Simulation summary

hybrid DFT (HSE06) run on PtNb2 [I4/mcm], at a pressure of 12 GPa finished: DOS within ~0.2 eV of EF = 0.669 states/eV per atom
r2SCAN+SOC run on AlZn4Cu2Si [P-6m2], lattice parameters set to Pt2Zn4AlSi values finished: DOS within ~0.2 eV of EF = 0.285 states/eV per atom
DFT (r2SCAN) run on Pd2Ti [I4/mmm], +3% strain applied along the [100] axis finished: DOS within ~0.2 eV of EF = 0.519 states/eV per atom, average electron speed at the Fermi level = 3.832 10⁵ m/s, σ (uniaxial, tension positive) = -1.276 GPa
HISS run on CoMoSi [P-62m] (remark: doubtful: the average over energy may be far from the value at the Fermi level itself, and can even change the other way) finished: DOS within ~0.2 eV of EF = 0.355 states/eV per atom
DFT (PBEsol) run on Al3CuNiPt [P3m1], ε = +2.4% along [1-100], all other strain components zero finished: DOS within ~0.2 eV of EF = 0.252 states/eV per atom, intraband plasma frequency ωp (isotropic average) = 5.897 eV, orientationally averaged ρλ figure of merit = 12.48 10⁻¹⁶ Ω m², σ (uniaxial, tension positive) = 5.918 GPa
optB88-vdW run on CdZnHf2 [P4/mmm], lattice parameters set to Hf2ZnIn values finished: DOS within ~0.2 eV of EF = 0.969 states/eV per atom, average electron speed at the Fermi level = 3.827 10⁵ m/s
hybrid DFT (HSE06) run on GeSn4C [Cm], at a pressure of 1.5 GPa finished: DOS within ~0.2 eV of EF = 0.097 states/eV per atom
DFT (r2SCAN) run on Nb2MoCN2 [I4/mmm] finished: DOS within ~0.2 eV of EF = 0.539 states/eV per atom
HISS run on TiSi2Se6 [P-31m] finished: DOS within ~0.2 eV of EF = 0.077 states/eV per atom, polycrystalline shear modulus in the Voigt-Reuss-Hill approximation = 54.52 GPa, E_VRH = 137.7 GPa, elastic constant C11 = 175.6 GPa, elastic constant C12 = 68.91 GPa, elastic constant C13 = 61.11 GPa
r2SCAN+rVV10 run on NiCuAl2 [R3m] finished: DOS within ~0.2 eV of EF = 0.413 states/eV per atom, average electron speed at the Fermi level = 5.302 10⁵ m/s
vdW-DF-cx run on Nb, (001) biaxial strain, ε∥ = +2%, ε⊥ = 0 finished: DOS within ~0.2 eV of EF = 1.602 states/eV per atom, average electron speed at the Fermi level = 5.346 10⁵ m/s, E(ε) − E(0) = 18.34 meV per atom, average in-plane stress (σxx + σyy)/2 (tensile > 0) = 7.380 GPa
DFT (LDA) run on ScZnNiIn [F-43m] finished: DOS within ~0.2 eV of EF = 0.476 states/eV per atom, average electron speed at the Fermi level = 4.486 10⁵ m/s
DFT (r2SCAN) run on In2Cu2Co [P3m1], at a pressure of 16 GPa finished: DOS within ~0.2 eV of EF = 0.480 states/eV per atom, spin polarization near the Fermi level = -44.15 %, max. atomic spin moment ms = 1.348 Bohr magnetons
DFT (PBEsol) run on Sn2Rh3Ba [P6/mmm] (remark: doubtful: the k-mesh, or the interpolation on it, may be too coarse) finished: DOS within ~0.2 eV of EF = 0.329 states/eV per atom
hybrid DFT (HSE06) run on Al3AgTi [P3m1] finished: DOS within ~0.2 eV of EF = 0.488 states/eV per atom
DFT (LDA) run on Cu2W [P6/mmm] finished: DOS within ~0.2 eV of EF = 0.846 states/eV per atom, average electron speed at the Fermi level = 2.847 10⁵ m/s
DFT (r2SCAN) run on Ag3Ta [P-6m2] finished: DOS within ~0.2 eV of EF = 0.435 states/eV per atom, average electron speed at the Fermi level = 6.748 10⁵ m/s, intraband plasma frequency ωp (isotropic average) = 6.016 eV, ωp (basal plane) = 6.839 eV, c-axis Drude plasma frequency = 3.879 eV, orientationally averaged ρλ figure of merit = 11.28 10⁻¹⁶ Ω m²
AM05 run on CuTi3N [P6_3/mmc] finished: DOS within ~0.2 eV of EF = 0.801 states/eV per atom
DFT (LDA) run on MgY2Ir2 [Immm], at 1.5 GPa finished: DOS within ~0.2 eV of EF = 0.474 states/eV per atom
AM05 run on Ni6CuNb [Cmmm], at a pressure of 8 GPa finished: DOS within ~0.2 eV of EF = 1.013 states/eV per atom
HISS run on Ag4Nb [I4/m] finished: DOS within ~0.2 eV of EF = 0.611 states/eV per atom
DFT (r2SCAN) run on PdPt [I4_1/amd] finished: DOS within ~0.2 eV of EF = 1.868 states/eV per atom, average electron speed at the Fermi level = 2.833 10⁵ m/s, intraband plasma frequency ωp (isotropic average) = 6.296 eV, ωp (basal plane) = 6.656 eV, c-axis Drude plasma frequency = 5.505 eV, orientationally averaged ρλ figure of merit = 4.996 10⁻¹⁶ Ω m²
DFT (LDA) run on MnSr2O3 [Immm], +1% strain applied along the [010] axis finished: DOS within ~0.2 eV of EF = 0.194 states/eV per atom, spin polarization near the Fermi level = -31.00 %, max. atomic spin moment ms = 3.134 Bohr magnetons
DFT (r2SCAN) run on GaPtZr4 [I422] finished: DOS within ~0.2 eV of EF = 0.968 states/eV per atom, intraband plasma frequency ωp (isotropic average) = 2.738 eV, ωp (basal plane) = 1.881 eV, c-axis Drude plasma frequency = 3.925 eV, orientationally averaged ρλ figure of merit = 19.69 10⁻¹⁶ Ω m², product of resistivity and electron mean free path in the ab plane = 31.42 10⁻¹⁶ Ω m²